First-principles data

Crystal; Space group; System; Theory; Remark; Result
cubic Sc6In2N; Fm-3m, #225; neutral In vacancy (VIn), 36-atom supercell, elemental reference states; r2SCAN+D3(BJ)-ATM; -; formation energy 4.2 eV
orthorhombic HfV2MoO10; Pmn2_1, #31; Ti atom occupying a vanadium lattice site (Ti_V) (site 2 of 2), 1/4 substitution; HSE06 hybrid DFT; -; "theoretical widest gap near the Fermi level 2.828 eV; theoretical gap between filled and empty levels 0.000 eV; largest spin moment on one atom 0.230 μB"
rhombohedral KBiTe2; R-3m, #166; -; HSE06 hybrid DFT; -; formation energy -0.7 eV/atom
gamma′-Ni3Al; Pm-3m; Cu substituting for Al, 1 in 8; DFT-LDA; -; "density of states within about 0.4 eV of the Fermi level 1.149 states/eV per atom; spin polarisation near the Fermi level -18.49 %; net spin moment of the cell 5.138 μB; largest spin moment on one atom 0.235 μB"
monoclinic Hf2TaS4Se2; C2/m, #12; sheet, 3L; rVV10; -; work function 5.3 eV
Zn3AsBr2I; No. 6; neutral Br-on-As antisite defect, vs. pure elements, 28 atoms/cell; PET-MAD-S 1.6 (machine-learned potential); -; formation energy 1.3 eV
tetragonal Pd7InBi2Te2; I4/mmm, #139; neutral In on the Te site (InTe), 24-atom supercell, elemental reference states; r2SCAN+SOC; doubtful: it includes the strain energy of another functional's geometry; formation energy -0.1 eV
trigonal Sn2S3Te; P3m1, #156; Ge atom occupying a Sn lattice site (GeSn) (next to 3 S and 3 Te), 1/8 substitution; PET-OMat-S (machine-learned potential); doubtful: it includes the strain energy of another functional's geometry; substitution energy 0.5 eV